Simulation summary

crystal & system & functional & remark & result \\
\hline
dried amorphous SiO2, with strained, exposed Si and 1.4 free OH per nm² & surface Si atom (bonded to 3 O, and to O of the adsorbate; 1.1 Å below the adsorbate-free surface's top heavy atom) beside reacted CF3COOH (split into C2F3O2 (on Si) and H (on O)), coverage 0.69 per nm² & r2SCAN ΔSCF on r2SCAN+rVV10 geometries & its lab check passed, but had no case like this; one small patch, and a learned potential made the glass; the surface is metastable, as it has a lower form; other products may be lower & binding energy E$_{b}$ of the silicon 2p3/2 level with respect to the vacuum level of the surface without adsorbates (calibrated to one measured line) 109.80 eV; Si 2p3/2 binding energy shift relative to the substrate peak 0.99 eV; Si 2p3/2 initial-state shift vs. the substrate line 0.94 eV; core-hole screening contribution to the Si 2p3/2 BE shift relative to the substrate signal 0.05 eV \\
Si(100)-(2×1) with the dangling bond of every dimer atom saturated by one H & Si atom (in H2ISi; bonded to 2 H and I, and to Si of the surface) of the adsorbed product of the step Si-H* + SiH2I2 → Si-SiH2I* + HI, surface coverage 0.85 nm⁻² & HSE06 ΔSCF on r2SCAN+rVV10 geometries & its lab check passed, but had no case like this; the product may have lower forms & binding energy E$_{b}$ of the silicon 2p3/2 level with respect to the vacuum level of the surface without adsorbates (calibrated to one measured line) 105.42 eV; Si 2p3/2 binding energy shift relative to the substrate peak 1.51 eV \\